Ba4Cu (space group #221) by DFT (r2SCAN) => formation energy per atom 0.04 eV atom⁻¹
Pb6S5Te (space group #12) by DFT (PBEsol) => formation energy per atom -0.51 eV atom⁻¹
YAu2Zn3 (space group #191) by SOGGA => formation energy per atom -0.51 eV atom⁻¹
LaLi2InO4 (space group #164) by hybrid DFT (HSE06) => formation energy per atom -2.15 eV atom⁻¹
ScAuZnAl (space group #216) by DFT (PBEsol) => formation energy per atom -0.57 eV atom⁻¹
ScMnPb (space group P63/mmc) by hybrid DFT (HSE06) (remark: doubtful) => formation energy per atom -0.24 eV atom⁻¹
W2Ti2GeSi7 (space group P4mm) by SOGGA11 => formation energy per atom -0.22 eV atom⁻¹
TiMoSi2 (space group #12) by PET-MAD-S 1.6 (machine-learned potential) => formation energy per atom -0.29 eV atom⁻¹
SrLaAgCu (space group #216) by DFT-LDA => formation energy per atom -0.10 eV atom⁻¹
KCoS2 (space group #160) by r2SCAN+rVV10 => formation energy per atom -0.89 eV atom⁻¹
LuScO2BrCl (space group #25) by DFT (r2SCAN) (remark: doubtful: it includes the strain energy of another functional's geometry) => formation energy per atom -3.22 eV atom⁻¹
MoNi2 (space group #63) by DFT (r2SCAN) => formation energy per atom -0.03 eV atom⁻¹
B7N6Sb (space group R3m) by PET-OMat-S (machine-learned potential) => formation energy per atom -0.65 eV atom⁻¹
ScGa4N5 (space group #87) by rev-vdW-DF2 (remark: doubtful: it includes the strain energy of another functional's geometry) => formation energy per atom -0.54 eV atom⁻¹
BeCdZn2Te4 (space group #8) by DFT (r2SCAN) => formation energy per atom -0.51 eV atom⁻¹
CaZnAl6 (space group #123) by LAK => formation energy per atom -0.09 eV atom⁻¹
PtCu2Al (space group #25) by r2SCAN+rVV10 => formation energy per atom -0.45 eV atom⁻¹
La2InGe (space group #38) by r2SCAN+SOC => formation energy per atom -0.79 eV atom⁻¹
MgZnAl (space group #74) by hybrid DFT (HSE06) => formation energy per atom -0.04 eV atom⁻¹
Li2CaMgBrCl5 (space group #1) by PET-MAD-S 1.6+D3(BJ) (machine-learned potential) => formation energy per atom -2.30 eV atom⁻¹
Zn4GaSn (space group #47) by DFT (r2SCAN) => formation energy per atom 0.16 eV atom⁻¹
CaB2HfO6 (space group R-3c) by DFT-LDA => formation energy per atom -3.34 eV atom⁻¹
Hf2SnSTeSe4 (space group #1) by rVV10 => formation energy per atom -0.89 eV atom⁻¹
YCuIn3 (space group #107) by DFT (PBEsol) => formation energy per atom -0.29 eV atom⁻¹